{"formula": "vdW heterojunction of 1L MgCl2 on 1L ZrS2 with antiparallel AbC-AcB stacking order", "case": "registry given bottom first, anions in caps, strained to a shared lattice constant a", "xc": "rev-vdW-DF2", "remark": "not checked against measurements", "VBM relative to the vacuum level above [eV]": -6.490, "E_C − E_vac,top [eV]": -5.407}
{"formula": "isolated Nb adatom at a close-packed step edge of Pt(100)", "xc": "transition-state theory on RPBE with r²SCAN+rVV10's prefactor", "remark": "the same calculation in r2SCAN+rVV10 missed its lab check on barriers; the adatom is metastable, as it's lower once it enters or rearranges the surface", "hopping rate per path along the step edge, at its foot, at 25 °C [s⁻¹]": 0.00027, "hopping rate per path along the step edge, at its foot, at 100 °C [s⁻¹]": 0.50, "hopping rate per path along the step edge, at its foot, at 250 °C [s⁻¹]": 2600, "hopping rate per path along the step edge, at its foot, at 400 °C [s⁻¹]": 310000}
{"formula": "transition state of the gas-phase insertion MoH2(EtCp)2 + SiF2 → MoH(SiHF2)(EtCp)2", "case": "S = 0 pathway", "xc": "ωB97X-D3(BJ)", "absolute value of the imaginary frequency [cm-1]": 479, "bond length d_H–Si of the additional bond between the two reacting species [angstrom]": 1.82, "Mayer bond order of the additional H–Si bond between the two reactants": 0.34, "q_Hirshfeld (first reactant fragment) [e]": 0.09}
{"formula": "the transition state of the gas-phase abstraction Ti(CH3)Cl3 + CH3 → Ti(CH2)Cl3 + CH4", "case": "doublet path", "xc": "ωB97X-D3(BJ)", "absolute value of the imaginary frequency [cm-1]": 1575, "q_Hirshfeld (first reactant fragment) [e]": -0.07, "total spin population on the atoms of the first reactant": 0.46}